According to HSEsol, Mg2Ti2Ir2InAl in P-4m2 (+1% biaxial strain in the (001) plane) has a calculated min. direct gap of 1.561 eV and an optical transition energy (median) of 3.214 eV.
According to GGA-PBEsol, hexagonal Mn5Ge3 in P63/mcm (+2.4% (0001) biaxial strain) has an ε_⊥ (normal to the (0001) plane) of -0.700 %.